Simulation summary

* nickel disilicide (space group Fm-3m), Ta impurity, element-rich limits at μi = μi(pure element) or where a vacancy formation energy reaches zero, other compounds neglected: optB86b-vdW on r²SCAN geometries (remark: not checked against measurements; this route is in doubt) Q_int (equilibrium, Ni-rich, from the most stable site) 4.99 eV, Q_int (equilibrium, Si-rich, from the most stable site) 4.83 eV
* RuTi (space group Pm-3m), Pd incorporated on the Ti sublattice, element-rich limits at μi = μi(pure element) or where a vacancy formation energy reaches zero, other compounds neglected: PBEsol on r²SCAN geometries (remark: not checked against measurements; may not be converged with the cell's size) Pd impurity formation energy in the Ru-rich limit, referenced to bulk Pd 0.61 eV, Pd impurity formation energy in the Ti-rich limit, referenced to bulk Pd 2.12 eV
* one H2O molecule on free-standing graphene with a trivacancy: r²SCAN+rVV10 (remark: r2SCAN+rVV10 missed its lab check on the few such cases measured; the molecule can also react with the sheet) E(physisorbed system) − E(clean surface) − E(free adsorbate) -0.202 eV
* hydrogenated amorphous silicon, with 10% H (modelled as H12Si108), reaction Si-H + HBr → Si-Br + H2 of one molecule with one Si-H bond, at one 1.5 Å bond picked for a low product, with the attacked Si bonded to 1 H and 3 Si, and the leaving H to 1 Si: transition-state theory on r²SCAN+rVV10 (remark: not checked against measurements; a learned potential made the glass; some cells of the glass have a lower form; no tunnelling or back reaction) log10 of the reaction rate per bond in s⁻¹ at 400 °C, in equilibrium with the gas at 1 bar -1.5, log10 of the reaction rate per bond in s⁻¹ at 900 °C, in equilibrium with the gas at 1 bar 1.8
* excess Mg atom in non-crystalline WO3, EF − E_VBM = Eg/2: r²SCAN+rVV10 on r²SCAN geometries (remark: not checked against measurements; a learned potential made the glass) thermodynamically stable charge state 2 e
* initially clean Rh(100) after adsorption of 7.0 F atoms per nm², removal of one surface atom as Rh(g), 1.15 nm² slab cell: rev-vdW-DF2//r²SCAN+rVV10 (remark: not checked against measurements; an upper bound) E_removal (easiest site found, any ligands from the surface) 6.79 eV
* the reaction MoO2Cl2* → MoO2Cl* + Cl* on Mo(321) precovered with 7.2 CH3 per nm², 1.11 nm² cell: RPBE//rev-vdW-DF2 (remark: the barrier may be too high, as the path starts above the reactants' lowest state; the layer rearranges into a higher form than its reference, and a lower one may exist; the search may have missed a lower arrangement of the layer; no saddle was found on the path) maximum energy along the proposed reaction path, relative to the gas-phase reactant -0.31 eV
* gas-phase protolysis WH2Cp2 + CH3C(O)OH → WH2(CH3C(O)O)Cp + CpH: transition-state theory with Eckart tunneling on PW6B95-D3(BJ)//ωB97X-D3(BJ) (remark: the same calculation in ωB97M-V missed its lab check on rates) common logarithm of the high-pressure limiting rate coefficient in cm³ molecule⁻¹ s⁻¹ at 100 °C -34.7, common logarithm of the high-pressure limiting rate coefficient in cm³ molecule⁻¹ s⁻¹ at 200 °C -30.5, common logarithm of the high-pressure limiting rate coefficient in cm³ molecule⁻¹ s⁻¹ at 300 °C -27.8, common logarithm of the high-pressure limiting rate coefficient in cm³ molecule⁻¹ s⁻¹ at 400 °C -25.9